We ran HSE06 on r2SCAN geometries on F_C substitutional defect at a 90° Shockley partial with Si core in SiC (silicon carbide) (F$\bar{4}$3m) (Burgers vector 1/6⟨112⟩, line along ⟨110⟩, glide plane (111), core structure: glide set, with the double-period reconstruction, one defect per 12.3 Å of line) (remark: not checked against measurements) and found that its equilibrium charge state q at the dislocation core for E$_F$ = E$_{VBM}$ + E$_g$/2 is 1 e, its thermodynamically stable defect charge state in bulk, midgap Fermi level is 2 e, its Fermi level above the bulk VBM at which the defect at the core changes between charge states +1 and 0 is 2.11 eV, its Fermi level above the bulk VBM at which the defect in the bulk changes between charge states +3 and +2 is 1.09 eV and its Fermi level above the bulk VBM at which the defect in the bulk changes between charge states +2 and +1 is 1.24 eV.